Calculated properties

monoclinic CoMo2Si2 (#12) by TM (remark: doubtful: it includes the strain energy of another functional's geometry) => formation enthalpy -0.5 eV atom⁻¹
Cr4RuIr4 (Imm2) by MACE-MPA-0 (machine-learned potential) => formation enthalpy -0.1 eV atom⁻¹
Li7Ag2 (P-31m) by HSE06 => formation enthalpy -0.1 eV atom⁻¹
monoclinic Ni2GaS3 (#8), Cm configuration by PET-OMat-S (machine-learned potential) => formation enthalpy -0.5 eV atom⁻¹